Computed values

| crystal | space group | method | formation energy [eV/atom] |
|---|---|---|---|
| B6As5Sb | Cm | PET-OMAD-S (machine-learned potential) | 0.07 |